{"formula": "tetragonal Ca₂Ru₂BC", "sg": "P4mm, No. 99", "xc": "MS-PBEl", "average volume per atom [Å3/atom]": 20.8}